First-principles data

PW91 run on zinc-blende CdS (F-43m), (110) surface, 10.3 Å film finished: ionization energy = 6.0 eV; vs measured: CdS (phase not stated): ionisation energy = 6.7 eV (single crystal, (110) face, 1x1 surface)
PBE run on NbRu2Al (P4/mmm, no. 123), (110)-oriented surface, slab thickness = 6.6 Å finished: E_vac − E_F = 4.6 eV